At the HSE06 hybrid DFT level, tetragonal In2CuGa (P4/mmm, no. 123) shows a computed band gap of 0.00 eV. At the DFT (PBEsol) level, the point defect Vac_Pd⁰ (site 2 of 3) in tetragonal Sr2Pd4GeBi3 (P-4m2, no. 115) (supercell of 30 atoms) shows a density of states within about 0.4 eV of the Fermi level of 0.529 states/eV per atom. According to HSE06 hybrid DFT, the (100) surface plane of tetragonal Co2PtSi2 (P4/mbm, no. 127) (film 16.5 angstroms in thickness) has a computed band gap of 0.00 eV. According to HSE06 hybrid DFT, the (11-20) surface plane of hexagonal SiSn (P6_3mc, no. 186) (hydrogen-terminated film, 8.4 Å thick) has an electron affinity of 3.01 eV. At the vdW-DF-cx level, a slab model of the (110) surface of MoIr (≈10-Å-thick layer, film plane {100} in the underlying cubic frame) shows a density of states within about 0.2 eV of the Fermi level of 0.984 states/eV per atom. According to rMS-RPBEl, tetragonal Ru2RhAl3 (P4/mmm, no. 123) has a density of states within about 0.4 eV of the Fermi level of 0.567 states/eV per atom. At the r2SCAN meta-GGA level, the point defect S_F (3-fold site) in trigonal Na2ThF6 (P321, no. 150) (1 in every 18 substituted) shows a computed widest gap near the Fermi level of 3.520 eV and a computed gap between filled and empty levels of 1.134 eV. At the DFT (PBEsol) level, the point defect Vac_Ga⁰ in tetragonal AgGaAl5 (P4/mmm, no. 123) (28-site supercell, all Δμ = 0 relative to the elemental phases) (remark: doubtful) shows a formation energy of 0.92 eV. At the GAM level, tetragonal SrPtZn (P4/nmm, no. 129) shows a density of states within about 0.2 eV of the Fermi level of 0.415 states/eV per atom. At the r2SCAN-L level, the point defect Vac_Zr⁰ (next to 3 C and 3 N) in hexagonal Zr3NbC2N2 (P-6m2, no. 187) (supercell of 32 atoms) shows a density of states within about 0.4 eV of the Fermi level of 0.304 states/eV per atom. According to r2SCAN meta-GGA, the point defect Vac_Pt⁰ in tetragonal SrZr2Pt2 (I4/mmm, no. 139) (supercell of 25 atoms) has a mean outward shift of the defect site's first shell of neighbours of 0.014 Å and a largest shift of a host atom of 0.066 Å. At the r2SCAN meta-GGA level, triclinic SrNi10Au2B6 (P1, no. 1) (distant dopant pair) shows a density of states within about 0.4 eV of the Fermi level of 0.439 states/eV per atom and an interaction energy of the pair (negative for attraction) of 0.027 eV. At the HSE06 hybrid DFT level, the (010) surface of Nb5Al (Cmmm) (20.4 Å film) shows a computed band gap of 0.00 eV. At the SevenNet-l3i5 (machine-learned potential) level, tetragonal TiNb2As (I-4, no. 82) shows a volume of 17.3 Å³/atom. At the r2SCAN meta-GGA level, Nb substituting for Sc in CaScTiPt2 (I-4m2) (1 in 5) shows a lattice constant a of 4.430 Å, a lattice constant c of 10.76 Å, a mean distance from the doped site to its 4 nearest neighbours of 2.535 Å and a change in volume per atom of -0.442 %. At the HLE17 level, a slab model of the (0001) surface of Mg2CuAl (~13 Å thick, indexed on the ordered crystal's axes, outermost Mg replaced by Cd) shows a density of states within about 0.2 eV of the Fermi level of 0.381 states/eV per atom. According to HSE06 hybrid DFT, the (100) surface of RuCo2CuAl4 (I4/mmm) (3.9 Å film) (remark: doubtful) has a density of states within about 0.2 eV of the Fermi level of 0.197 states/eV per atom. At the r2SCAN meta-GGA level, the (11-20) surface plane of rhombohedral CrB2 (R-3m, no. 166) (film 5.8 angstroms in thickness) shows a magnetic moment of 0.21 μB/atom. At the DFT-LDA level, the (110) surface of U2PtC2 (I4/mmm) (9.8 Å film) shows a density of states within about 0.2 eV of the Fermi level of 2.032 states/eV per atom, a spin polarisation near the Fermi level of 66.58 % and a largest spin moment on one atom of 1.102 μB. At the HSEsol level, monoclinic BaPdO3 (C2/m, no. 12) (remark: doubtful) shows a hole mass (harmonic mean over directions) of 2.392 m_e. According to r2SCAN+D3(BJ), the point defect Ba_K in cubic RbKHgTe (F-43m, no. 216) (1 in every 8 substituted) has a computed widest gap near the Fermi level of 2.278 eV and a computed gap between filled and empty levels of 0.000 eV. At the HSE06 hybrid DFT level, the point defect Cl_Se (next to 1 Cd, 2 Hg and 1 Zn) in monoclinic Cd2HgZn3Se6 (Cm, no. 8) (1 in every 18 substituted) shows a computed widest gap near the Fermi level of 1.444 eV and a computed gap between filled and empty levels of 0.000 eV. At the SevenNet-0 (machine-learned potential) level, cubic Y3ScAl4 (Im-3m, no. 229) shows a shear modulus (Hill average) of 18.29 GPa, a Young's modulus (Hill average) of 50.24 GPa, a highest zone-centre vibration of the computed cell of 224.0 cm⁻¹, an energy of mixing from YAl and ScAl in the Pm-3m structure of 22.02 meV/atom and a Poisson's ratio (Hill average) of 0.373. According to DFT (PBEsol), the point defect Pt_Mo⁰ (site 3 of 3) in orthorhombic Mo5RuPtAl (Pmm2, no. 25) (32-site supercell, all Δμ = 0 relative to the elemental phases) has a formation energy of 0.84 eV. At the optB88-vdW level, the point defect Vac_Te⁰ in tetragonal Pd5Ag2Te (I4mm, no. 107) (supercell of 32 atoms) shows a density of states within about 0.4 eV of the Fermi level of 0.579 states/eV per atom. According to mBEEF, monoclinic ScCu9Al2 (C2/m, no. 12) has a density of states within about 0.4 eV of the Fermi level of 0.445 states/eV per atom. At the HSE06 hybrid DFT level, the point defect Vac_Ni⁰ in hexagonal ScNi2Si (P6_3/mmc, no. 194) (supercell of 32 atoms) shows a density of states within about 0.4 eV of the Fermi level of 0.372 states/eV per atom. According to MACE-MPA-0 (machine-learned potential), the (100) surface of Ca6ZnGa (I4/mmm) (5.2 Å film) has a surface energy of 0.48 J/m2. According to DFT-LDA, the (100) surface plane of tetragonal Cu2CdSiS4 (I-42m, no. 121) (film 13.5 angstroms in thickness) has a surface energy of 1.08 J/m2. According to TASK, the (001) surface plane of orthorhombic Rb2CdO2 (Pbcn, no. 60) (film 9.4 angstroms in thickness) has an ionization potential of 2.78 eV. At the rVV10 level, the point defect In_Tl in rhombohedral Tl2ZrBr6 (R-3, no. 148) (1 in every 8 substituted) shows a substitution energy of 0.30 eV. According to BEEF-vdW, the point defect In_Mo (3-fold site) in trigonal HfMoCN (P31m, no. 157) (1 in every 9 substituted) (remark: doubtful: it includes the strain energy of another functional's geometry) has a substitution energy of 1.90 eV.